Simulation summary

| compound | case | functional | remark | log10 k$_{b}$ (s⁻¹ per site, unit coverages) at 300 °C |
|---|---|---|---|---|
| Ni(CH$_{2}$CHCH$_{2}$)(ads) + H(ads) → Ni(ads) + CH$_{3}$CHCH$_{2}$(ads) on Al-terminated NiAl(100) | - | harmonic transition-state theory on r2SCAN+rVV10//rev-vdW-DF2 | the same calculation in rev-vdW-DF2 missed its lab check on barriers | 5.4 |
| the reaction Rh(MeCp)(chd)* → Rh(MeCp)* + chd* on Rh(100) | chd: 1,3-cyclohexadiene | harmonic transition-state theory on rev-vdW-DF2 | this method missed its lab check on barriers; a ligand is bound by another atom than usual; an adsorbate's ring lies on the surface, and has nearly left its metal; the path may rise further; only an estimate, as no saddle converged | -15.9 |